PBEsol+DMFT gives TaWV$_{2}$C$_{4}$ (C2/m) a largest lasting moment of a d shell in the paramagnet of 0.133 μB, a largest instantaneous moment of a d shell of 1.752 μB and a mass enhancement of the quasiparticles of 1.138.

PBEsol+DMFT predicts that MnRh$_{2}$In$_{4}$ (P4/mmm) has a largest lasting moment of a d shell in the paramagnet of 3.328 μB and a largest instantaneous moment of a d shell of 3.511 μB.

PBEsol+DMFT predicts that Hf$_{3}$FeRh$_{2}$ (P4/mmm) (+1.2% biaxial strain in the (001) plane) has a largest lasting moment of a d shell in the paramagnet of 0.738 μB, a largest instantaneous moment of a d shell of 1.807 μB and a mass enhancement of the quasiparticles of 1.537.

PBEsol+DMFT predicts that MnPb$_{4}$S$_{2}$Te$_{3}$ (I4mm) has a largest lasting moment of a d shell in the paramagnet of 4.805 μB and a largest instantaneous moment of a d shell of 4.826 μB.

PBEsol+DMFT gives Co$_{2}$S$_{3}$ (R-3c) a largest lasting moment of a d shell in the paramagnet of 0.077 μB, a largest instantaneous moment of a d shell of 1.324 μB and a mass enhancement of the quasiparticles of 1.214.

PBEsol+DMFT gives Hf$_{2}$NbS$_{3}$Te$_{3}$ (P3m1) (-3% biaxial strain in the (0001) plane) a largest lasting moment of a d shell in the paramagnet of 0.261 μB, a largest instantaneous moment of a d shell of 1.753 μB and a mass enhancement of the quasiparticles of 1.105.

PBEsol+DMFT predicts that CrGa (I-4m2) has a largest lasting moment of a d shell in the paramagnet of 2.824 μB and a largest instantaneous moment of a d shell of 3.276 μB.

PBEsol+DMFT gives NbRuO4 (Cmmm) (on the lattice of NbGeO4) a largest lasting moment of a d shell in the paramagnet of 0.674 μB, a largest instantaneous moment of a d shell of 1.406 μB and a mass enhancement of the quasiparticles of 2.126.

PBEsol+DMFT gives CoPdNi (Imm2) (-1.6% biaxial strain in the (001) plane) a largest lasting moment of a d shell in the paramagnet of 1.511 μB, a largest instantaneous moment of a d shell of 1.842 μB and a mass enhancement of the quasiparticles of 3.610.

PBEsol+DMFT gives VWS3Se (P3m1) (under 4 GPa pressure) a largest lasting moment of a d shell in the paramagnet of 0.481 μB, a largest instantaneous moment of a d shell of 1.811 μB and a mass enhancement of the quasiparticles of 1.462.

PBEsol+DMFT predicts that NiAgGa$_{4}$ (P4/mmm) (-3% uniaxial strain along [001]) has a largest lasting moment of a d shell in the paramagnet of 0.005 μB, a largest instantaneous moment of a d shell of 0.971 μB and a mass enhancement of the quasiparticles of 1.047.

PBEsol+DMFT predicts that FePd (R-3m) has a largest lasting moment of a d shell in the paramagnet of 2.662 μB and a largest instantaneous moment of a d shell of 2.837 μB.